First-principles data

When a near-interface O vacancy in polar-face SiO2/4H-SiC interface model 4 (3.3 Å into the amorphous SiO2 from interface 1, the Si face, (0001), of 4H-SiC against SiO2, total charge 0, reaction: Si-Si + a free H atom → Si• + H-Si, or a bridge of H) is calculated with r2SCAN meta-GGA (remark: one path at one site in one model; may include a change elsewhere in the stack; a doubtful saddle; no saddle lies above both ends; not checked against measurements), the energy of the transition state relative to the neutral site alone and a free H atom is -0.08 eV.